First-principles data

Task: estimate the LDA result for Zr$_5$MnSb$_2$ (space group No. 140) (remark: doubtful: it includes the strain energy of another functional's geometry).
Answer: energy of formation -0.6 eV/atom

Q: What does MS1 give for Hf$_2$Zr$_2$TaS$_{10}$ (space group No. 164)?
A: The density of states within about 0.4 eV of the Fermi level is 0.207 states/eV per atom.

Q: What does WC give for Sn substituting for Tl in Na2AgTlF6 (space group R3) (1 in 4) (remark: doubtful: it includes the strain energy of another functional's geometry)?
A: The substitution energy is -2.6 eV.

Task: estimate the PBEsol result for a neutral Te-on-Hg antisite defect (next to 2 S and 2 Te) in Hg$_2$Zn$_2$STe$_3$ (space group No. 8) (32-atom host supercell, chemical potentials taken from the elemental phases).
Answer: defect formation energy 1.4 eV

Q: What does r²SCAN give for a Zn-for-In substitution in Pd$_4$In$_3$Al (space group No. 146) (site fraction 1/12)?
A: The lattice constant a is 7.324 Å, the lattice constant c is 8.687 Å, the mean distance from the doped site to its 13 nearest neighbours is 2.902 Å and the change in volume per atom is -1.260 %.

Task: estimate the HISS result for Ba$_2$SnTe$_3$ (space group No. 15).
Answer: mean electron mass 0.28 m_e

Task: estimate the MACE-MPA-0 (machine-learned potential) result for neutral interstitial O in HfZrTaS$_6$ (space group No. 149) (27-atom host supercell, chemical potentials taken from the elemental phases) (remark: doubtful: it includes the strain energy of another functional's geometry).
Answer: defect formation energy -0.6 eV

Q: What does BEEF-vdW give for a Ge-for-Sn substitution in TaSn$_2$ (space group No. 153) (site fraction 1/18)?
A: The density of states within about 0.4 eV of the Fermi level is 0.422 states/eV per atom.